Simulation summary

| compound | symmetry | case | theory | remark | largest local magnetic moment (spin contribution) [μB] |
|---|---|---|---|---|---|
| MnCr2Se4 | P-1 | - | r2SCAN meta-GGA | - | 4.174 |
| Co1 Mn7 | #225 | nickel replacing cobalt ($\mathrm{Ni_{Co}}$), substituted fraction x = 1/4 | r2SCAN meta-GGA | doubtful | 2.637 |
| lacunar spinel V$_4$GaSe$_8$ | #216 | - | HSEsol | - | 1.444 |
| (11$\bar{2}$0)-oriented Cr1 O6 Os1 Tl1 surface | #149 | 5.1 Å thick layer | r2SCAN meta-GGA | - | 1.136 |
| (001)-oriented copper molybdate-III surface | - | 11.6 Å thick layer | r2SCAN meta-GGA | not the ground state; doubtful: two programs disagree under PBEsol | 0.689 |
| CoVO4 | Cmcm | (100) surface, 8.1 Å film | DFT (PBEsol) | doubtful | 0.609 |
| (001)-oriented manganese metagermanate surface | #15 | 7.7 Å thick layer | EV93 | not the ground state | 4.545 |
| (11$\bar{2}$0)-oriented Co2 Ga4 Ir1 Ni1 surface | #166 | 8.2 Å thick layer | HSE06 hybrid DFT | - | 1.806 |
| (110)-oriented Cr1 F8 Sc2 surface | #12 | 15.3 Å thick layer | r2SCAN meta-GGA | - | 3.277 |
| B6 Co4 O13 | #217 | - | PBEsol+U | not the ground state | 2.703 |
| Cu2 H3 K1 O10 Se2 | #12 | - | DFT-LDA | - | 0.000 |
| nickel metavanadate | #38 | - | r²SCAN+rVV10 | - | 1.636 |